compound  space group  case  observed  functional  theoretical lowest direct bandgap [eV]
Bi1 Nb1 O6 Pb2  R3, rhombohedral  -  -  N12-SX  3.704
Ca1 Nb2 O6  C2/m, monoclinic  with the lattice vectors of CaV2O6  -  GW (G0W0@r²SCAN)  6.301
Mo1 O8 V2  Cmm2, orthorhombic  uniaxially strained by +2% along [001]  -  CAM-B3LYP  5.731
wurtzite ZnS  P63mc  -  band gap 3.91 eV (2H, 2 K, gap at Gamma)  MGGAC  3.410
Pb3Hf2SnO9  P3m1  -  -  MS0  3.374
C1 Mg1 N2  P63/mmc, hexagonal  -  -  DFT (LDA)  3.932
Ge1 Li1 Ni1 Sc1  F-43m, cubic  -  -  mBEEF  1.059
Ca1 S3 Sr2  P-3m1, trigonal  -  -  DD-RSH-CAM  4.699
Be2 P3 Sb1 Si2  C2, monoclinic  -  -  RS-DDH  1.395
Cs3 O4 V1  Imm2, orthorhombic  with the lattice vectors of Tl3VO4  -  HISS  6.378
Ag2AuTlTiTe4  P-42m  -  -  DFT-HSE06  2.037
LiZrPtIn  F-43m  -1% biaxial strain in the (001) plane  -  DD-PBE0  1.801